{"formula": "ordered ZnTe₀.₇₅Se₀.₂₅", "sg": "Pm3̄m, no. 221", "xc": "PBE", "ΔHf [eV/atom]": -0.20}
{"formula": "Hf₃CN₂", "sg": "P2/m, no. 10", "xc": "r2SCAN", "ΔHf [eV/atom]": -1.78}
{"formula": "TiMo", "sg": "R3̄m, no. 166", "xc": "PET-OMat-S (machine-learned potential)", "ΔHf [eV/atom]": 0.18}
{"formula": "ordered Si₀.₆₂₅Ge₀.₃₇₅", "sg": "P4̄3m, no. 215", "xc": "SevenNet-0 (machine-learned potential)", "ΔHf [eV/atom]": -0.01}
{"formula": "RuRhCo₂", "sg": "P4/mmm, no. 123", "xc": "PBE", "ΔHf [eV/atom]": 0.14}
{"formula": "ordered Si₀.₂₅Ge₀.₇₅", "sg": "P4̄m2, no. 115", "xc": "PBEsol", "ΔHf [eV/atom]": 0.01}
{"formula": "CsLaHf₂Se₆", "sg": "P6̄m2, no. 187", "xc": "PBEsol", "ΔHf [eV/atom]": -1.33}
{"formula": "Sr₂HfPbO₆", "sg": "P4/mmm, no. 123", "xc": "PBEsol", "ΔHf [eV/atom]": -2.58}
{"formula": "β′-TiNi₂Al", "xc": "PBEsol", "ΔHf [eV/atom]": -0.63}
{"formula": "PbSnTe2", "sg": "P4/mmm", "xc": "PET-OMat-S (machine-learned potential)", "ΔHf [eV/atom]": -0.35}
{"formula": "ordered Mg₀.₅Zn₀.₅O", "sg": "P3m1, no. 156", "xc": "PBE", "ΔHf [eV/atom]": -2.09}
{"formula": "ordered IrCl₁.₅Br₁.₅", "sg": "Pm, no. 6", "xc": "LDA", "remark": "doubtful: it includes the strain energy of another functional's geometry", "ΔHf [eV/atom]": -0.57}
{"formula": "NbPtSe₂Te₂", "sg": "P2/m, no. 10", "xc": "rev-vdW-DF2", "ΔHf [eV/atom]": -0.36}
{"formula": "CdSb₂", "sg": "P2₁/m, no. 11", "xc": "PET-MAD-S 1.6 (machine-learned potential)", "ΔHf [eV/atom]": 0.05}
{"formula": "FeVO4", "sg": "Cmcm", "xc": "r2SCAN", "remark": "doubtful: it includes the strain energy of another functional's geometry", "ΔHf [eV/atom]": -2.13, "measured": "FeVO4 (P-1): formation enthalpy = -277.72 kcal/mol (298 K)"}
{"formula": "In2S3", "sg": "R-3m", "xc": "LDA", "ΔHf [eV/atom]": -0.69, "measured": "In2S3 (I41/amd): formation enthalpy = -82.8 kcal/mol (Knudsen mass spectrometry)"}